Computed values

With r2SCAN meta-GGA, we obtain for a neutral N vacancy defect (site 1 of 3) in triclinic Al5GaN3As3 in P1, no. 1 (periodic cell with 24 atoms) an average DOS within approximately ±0.4 eV of the Fermi level of 0.118 states/eV per atom.

With v2-sregTM, we obtain for a neutral Au-on-Si antisite defect in tetragonal Al4Au2YSi in P4/nmm, no. 129 (periodic cell with 32 atoms) an average DOS within approximately ±0.4 eV of the Fermi level of 0.261 states/eV per atom.

With r2SCAN meta-GGA, we obtain for a neutral Ag vacancy in SrPd4Ag in F-43m (24-atom cell) an average DOS within approximately ±0.4 eV of the Fermi level of 0.583 states/eV per atom.

With r2SCAN-L, we obtain for a neutral Mo vacancy defect in tetragonal NiMo2Ti3 in P4/mmm, no. 123 (periodic cell with 24 atoms) an average DOS within approximately ±0.4 eV of the Fermi level of 1.104 states/eV per atom.

With GGA-PBEsol, we obtain for Si incorporated on the Sb sublattice (next to 4 Ga) in rhombohedral Al2Ga3P3Sb2 in R3m, no. 160 (1-in-8 replacement) an average DOS within approximately ±0.4 eV of the Fermi level of 0.077 states/eV per atom.

Calculations on Y2IrRh in P4/mmm with HSE06 hybrid DFT yield an average DOS within approximately ±0.4 eV of the Fermi level of 0.339 states/eV per atom.

Calculations on Mo substituting for Al in B2 RhAl in Pm-3m (1 in 16) with r2SCAN meta-GGA yield an average DOS within approximately ±0.4 eV of the Fermi level of 0.411 states/eV per atom, a spin polarization near the Fermi level of 18.00 % and a maximum spin magnetic moment on a single atom of 1.458 Bohr magnetons.

Calculations on a neutral Co vacancy defect in hexagonal Co3Ti5 in P6_3/mcm, no. 193 (periodic cell with 32 atoms) with SOGGA yield an average DOS within approximately ±0.4 eV of the Fermi level of 1.238 states/eV per atom.

With HSE06 hybrid DFT, we obtain for Na incorporated on the Rh sublattice in tetragonal RhNb in P4/mmm, no. 123 (1-in-16 replacement) an average DOS within approximately ±0.4 eV of the Fermi level of 0.627 states/eV per atom.

With WC, we obtain for Zn incorporated on the Al sublattice (site 1 of 3) in trigonal AlAg in P3m1, no. 156 (Zn doping level: 16.7%) an average DOS within approximately ±0.4 eV of the Fermi level of 0.318 states/eV per atom.

Calculations on the neutral O interstitial in tetragonal Co9B2Ge4 in I-42m, no. 121 (periodic cell with 30 atoms) with HISS yield an average DOS within approximately ±0.4 eV of the Fermi level of 0.134 states/eV per atom, a spin polarization near the Fermi level of 40.94 %, a total spin magnetic moment of the cell of 20.01 Bohr magnetons and a maximum spin magnetic moment on a single atom of 1.754 Bohr magnetons.

Calculations on a neutral Ru vacancy defect in tetragonal Ru2CaP2 in I4/mmm, no. 139 (periodic cell with 25 atoms) with r2SCAN meta-GGA yield an average DOS within approximately ±0.4 eV of the Fermi level of 0.340 states/eV per atom.

With r2SCAN meta-GGA, we obtain for a neutral Zr-on-Ir antisite defect in tetragonal GaIrZr4 in I422, no. 97 (periodic cell with 24 atoms) an average DOS within approximately ±0.4 eV of the Fermi level of 0.990 states/eV per atom.

With HSE06 hybrid DFT, we obtain for an Y substitutional in fcc gold (1-in-27 replacement) an average DOS within approximately ±0.4 eV of the Fermi level of 0.278 states/eV per atom.

With r2SCAN+SOC, we obtain for Cl substituting for Te in Sc3Sb2Te in P63/mmc (1 in 6) an average DOS within approximately ±0.4 eV of the Fermi level of 0.459 states/eV per atom.

Calculations on Pb substituting for Ti in AlB2-type TiB2 in P6/mmm (5.56% Pb) with r2SCAN meta-GGA yield an average DOS within approximately ±0.4 eV of the Fermi level of 0.168 states/eV per atom.